DFT results

Compound & System & Theory & Remark & Result \\
\hline
HCHO* → CH2* + O* on Ir(111) precovered with 7.8 CO/nm² & A = 1.03 nm² & harmonic transition-state theory on r2SCAN+rVV10//rev-vdW-DF2 & the same calculation in rev-vdW-DF2 missed its lab check on clean surfaces' barriers; the layer rearranges into a higher form than its reference, and a lower one may exist & log10 of the forward rate constant in s⁻¹ at 200 °C 1.0; log10 of the forward rate constant in s⁻¹ at 300 °C 3.1; log10 of the forward rate constant in s⁻¹ at 400 °C 4.6; log10 of the reverse rate constant in s⁻¹ at 300 °C, per site at unit coverages 3.2; log10(reaction probability per collision from the gas) at 300 °C, site blocking by the layer ignored -6.3 \\
reaction Ru(Cp)* + O* → Ru* + cyclo[CH(O)CHCHCHCH]* on Ru(10-15) & - & harmonic transition-state theory on r2SCAN+rVV10//rev-vdW-DF2 & the same calculation in rev-vdW-DF2 missed its lab check on barriers; an adsorbate's ring lies on the surface, and has nearly left its metal; the saddle is only one stage's, and another may be higher; the barrier may be far too high, as the path may not begin at the reactant's lowest pose; DFT didn't follow the whole path & log10 of the forward reaction rate per site in s⁻¹ at unit coverages and 200 °C -14.0; log10 of the forward reaction rate per site in s⁻¹ at unit coverages and 300 °C -9.3; log10 of the forward reaction rate per site in s⁻¹ at unit coverages and 400 °C -6.0 \\
TiI4* + SiI3* → TiI3* + SiI4* on Si-terminated C49-phase TiSi2(021), indexed in the a < c < b setting & - & harmonic transition-state theory on r2SCAN+rVV10//rev-vdW-DF2 & the same calculation in rev-vdW-DF2 missed its lab check on barriers; the surface itself rearranges; an adsorbate has partly split; close to its periodic image, so may depend on the cell's size; further bonds break past the saddle & log10 of the forward reaction rate per site in s⁻¹ at unit coverages and 200 °C -0.7; log10 of the forward reaction rate per site in s⁻¹ at unit coverages and 300 °C 1.9; log10 of the forward reaction rate per site in s⁻¹ at unit coverages and 400 °C 3.7 \\
the reaction Ti(CH3)Cl3* + SiH3* → Ti(CH3)Cl2* + SiH3Cl* on Si/Ti-terminated Ti5Si3(0001) & - & harmonic transition-state theory on optB88-vdW//rev-vdW-DF2 & the same calculation in rev-vdW-DF2 missed its lab check on barriers; the program warned about an electronic state; a lower minimum lies just before the saddle; no saddle was found on the path & log10 of the forward reaction rate per site in s⁻¹ at unit coverages and 200 °C 2.5; log10 of the forward reaction rate per site in s⁻¹ at unit coverages and 300 °C 4.6; log10 of the forward reaction rate per site in s⁻¹ at unit coverages and 400 °C 6.1 \\